Within PBEsol, ordered Ta0.5Nb0.5Si2 [P2] is found to have a heat of formation of -0.62 eV per atom.